First-principles data

When the (1 0 0) face of TiPdSi₂ (Pmn2₁) (d_slab = 7.8 Å) is calculated with vdW-DF (remark: doubtful: it includes the strain energy of another functional's geometry), the surface energy σ is 1.0 J/m². When the (100) surface of InGa2P3 (I-4m2) (5.9 Å film) is calculated with DFT (PBEsol), the surface energy σ is 0.8 J/m². When the (0001) face of A-La₂O₃ (d_slab = 6.0 Å) is calculated with PW91 (remark: doubtful: it includes the strain energy of another functional's geometry), the surface energy σ is 0.6 J/m². When the (112̄0) face of MgSiN₂ (R3̄m) (d_slab = 8.5 Å) is calculated with r2SCAN meta-GGA, the surface energy σ is 2.2 J/m². When the (1 1 0) face of Co₃Pd₂ (I4/mmm) (d_slab = 5.5 Å) is calculated with DFT (PBEsol), the surface energy σ is 2.3 J/m². When the (112̄0) face of BeGePAs (R3m) (d_slab = 7.6 Å) is calculated with DFT (PBE), the surface energy σ is 0.8 J/m². When the (010) surface of Ta4VC5 (Immm) (4.4 Å film) is calculated with DFT (PBEsol), the surface energy σ is 1.9 J/m². When the (0 0 1) face of Cd (I4/mmm) (d_slab = 10.1 Å) is calculated with WC (remark: doubtful: it includes the strain energy of another functional's geometry), the surface energy σ is 0.9 J/m². Measurements on Cd (phase not stated) find a mean surface energy of 0.67 J/m² (573 K). We ran SevenNet-0 (machine-learned potential) on the (101̄0) face of HfZr₂N₃ (P3̄m1) (d_slab = 5.5 Å) and found that its surface energy σ is 2.0 J/m². We ran PET-OMAD-S (machine-learned potential) on the (0 1 0) face of ordered Hf₀.₅Ti₀.₅S₂ (Pc) (d_slab = 12.4 Å) and found that its surface energy σ is 1.0 J/m². When the (112̄0) face of InGaNAs (R3m) (d_slab = 5.6 Å) is calculated with r2SCAN meta-GGA (remark: doubtful: it includes the strain energy of another functional's geometry), the surface energy σ is 0.2 J/m². We ran DFT (PBEsol) on the (110) surface of beta-Y2Si2O7 (C2/m) (16.3 Å film) (remark: doubtful: it includes the strain energy of another functional's geometry) and found that its surface energy σ is 1.1 J/m². When the (110) surface of chalcopyrite BeSiAs2 (I-42d) (15.1 Å film) is calculated with WC (remark: doubtful: it includes the strain energy of another functional's geometry), the surface energy σ is 1.0 J/m². We ran PET-OMat-S (machine-learned potential) on the (112̄0) face of FeMo₂ (P3̄m1) (d_slab = 6.5 Å) and found that its surface energy σ is 2.6 J/m². When the (0 1 0) face of monoclinic Cu₂GeS₃ (Cc) (d_slab = 11.1 Å) is calculated with DFT-LDA (remark: doubtful: it includes the strain energy of another functional's geometry), the surface energy σ is 0.6 J/m². We ran DFT (PBEsol) on the (1 0 0) face of TiNiSi₂ (Pmn2₁) (d_slab = 7.6 Å) and found that its surface energy σ is 1.6 J/m². When the (11-20) surface of YCuOTe (P3m1) (4.0 Å film) is calculated with MACE-MPA-0 (machine-learned potential), the surface energy σ is 0.3 J/m². When the (1 1 0) face of vacancy-ordered double perovskite Cs₂PtBr₆ (d_slab = 11.3 Å) is calculated with DFT (PBEsol), the surface energy σ is 0.1 J/m². When the (1 0 0) face of Hf₃ZrTi₂N₆ (C2/m) (d_slab = 4.7 Å) is calculated with DFT (PBEsol), the surface energy σ is 3.1 J/m². We ran revPBE on the (1 1 0) face of ordered Na₀.₅Li₀.₅Cl (P4/mmm) (d_slab = 5.4 Å) (remark: doubtful: it includes the strain energy of another functional's geometry) and found that its surface energy σ is 0.0 J/m². When the (1 1 0) face of Fe₂CoNiB₂ (Fmm2) (d_slab = 3.6 Å) is calculated with PET-OMat-S (machine-learned potential), the surface energy σ is 2.4 J/m². We ran EAM (force field) on the (0 0 1) face of NiAu (C2/m) (d_slab = 4.3 Å) and found that its surface energy σ is 1.3 J/m². When the (1 1 0) face of PdZnAl (F4̄3m) (d_slab = 10.4 Å) is calculated with DFT (PBEsol), the surface energy σ is 1.2 J/m². When the (101̄0) face of ordered Sc₀.₅Al₀.₅N (R3̄m) (d_slab = 5.3 Å) is calculated with DFT (PBE), the surface energy σ is 2.8 J/m².